Simulation summary

## La1 Ni2 P2 [I4/mmm, no. 139]
LDA results
N(E) within ~0.2 eV of EF: 0.416 states/eV per atom

## Li1 P1 Sr1 [P6₃/mmc, no. 194]
HSE06 results
ΔHf: -1.08 eV per atom

## Si2 Ti2 V1 [P4/mbm, no. 127], -1% strain applied along the [110] axis
HSE06 results
lowest ω_opt(Γ) (< 0 if imaginary): 150.4 cm^-1

## Al2 B4 Hf3 [R32, no. 155], +1.6% strain applied along the [11̄00] axis
PBEsol results
atomic volume: 12.3 Å3/atom

## Ag1 In1 S2 [P3m1, no. 156]
HSE06 results
calculated energy gap: 0.00 eV
experiment: Ag1 In1 S2 (chalcopyrite, I-42d): band gap = 1.87 eV (300 K)

## Pb2SnSTe2 [P3m1], -0.8% biaxial strain in the (0001) plane
HSE06 results
calculated min. direct gap: 0.772 eV
strain energy: 0.884 meV per atom
average in-plane stress (tensile positive): -0.563 GPa

## As2 In1 Zn1 [P2/m, no. 10], using the InAuAs₂ cell parameters
HSE03 results
N(E) within ~0.2 eV of EF: 0.397 states/eV per atom
Fermi-surface average of vF: 7.238 10⁵ m/s

## Mn6InGaC2 [Fm-3m], -2% uniaxial strain along [001]
PBEsol+SOC results
net magnetization: 1.35 Bohr magnetons per atom

## K2NiF4-type Ba₂ZrO₄, biaxially strained by -4.5% in the (001) plane
HSE06 results
calculated min. direct gap: 4.888 eV
strain energy: 59.18 meV per atom
average in-plane stress (tensile positive): -13.82 GPa

## MgB2SeS3 [Cm]
PBEsol results
electron effective mass: 0.58 m₀

## Ag1 Au1 Ca2 P2 [C2/m, no. 12]
HISS results
atomic volume: 20.9 Å3/atom

## InGaAl4P2Sb4 [Cm]
PBEsol+D3(BJ) results
remark: doubtful
electron effective mass: 0.09 m₀

## Bi3 Cs3 S1 Se3 Te2 [Cm, no. 8]
rMS-RPBEl results
ΔHf: -0.65 eV per atom

## Ag1 Au5 Zn4 [C2/m, no. 12]
HSE06 results
N(E) within ~0.4 eV of EF: 0.216 states/eV per atom

## Al3 Ni1 Rh2 [P4/mmm, no. 123]
HSE06 results
calculated energy gap: 0.00 eV

## B2 BaTe, pressure: 6 GPa
HSE06 results
calculated min. direct gap: 1.497 eV